DFT results

Compound & System & Method & Remark & Result \\
\hline
isolated H atom on free-standing graphene containing a 21.8° tilt GB composed of five- and seven-membered rings & - & HSE06-D3(BJ) on r2SCAN+rVV10 geometries & r2SCAN+rVV10 missed the one such barrier measured; bonds of the sheet break open; the atom probably desorbs more easily than it passes; partly strain, at r2SCAN+rVV10's lattice constant & energy barrier from its landing spot through the sheet to the opposite side 3.19 eV \\
Si2H6* → SiH3SiH2* + H* on Si-terminated PtSi(011) (b < a < c) with 15.8 Si nm⁻² preadsorbed & 1.58 nm² cell & RPBE//rev-vdW-DF2 & the search may have missed a lower arrangement of the layer; the reactant is unbound in this method, so this means little & forward barrier Ea,fwd, referenced to the adsorbed reactant 0.67 eV \\